Computed values

crystal & method & result \\
\hline
Al migration along the O–Si⁴⁺–O path in a-SiO$_2$ (model A, around site 79, Si–O–Si angles 137° and 138°) & DFT-HSE06 & energy change in the hop 0.184 eV; migration barrier 2.03 eV \\
Se_Si in the film at the a-Ti$_{0.50}$Si$_{0.50}$/Si interface (sample 14, site 11, neighbors: 8 Ti, 1 Si) & PET-MAD (a learned potential, unrelaxed) & segregation energy from the bulk -1.47 eV \\
oxygen on a monolayer of Al on V(110) at -4.5% strain & PET-MAD (a learned potential) & O adsorption energy at 1/4 ML -4.75 eV; O adsorption energy from 1/4 to 1/2 ML -4.67 eV; O adsorption energy from 1/2 to 1 ML -4.94 eV; upright O vibration at 1/4 ML 405 cm⁻¹ \\
O/Ir_2ML/Os(0001) (+2% strain) & r2SCAN (VASP, four layers) & O adsorption energy at 1/4 ML -2.08 eV; upright O vibration at 1/4 ML 471 cm⁻¹ \\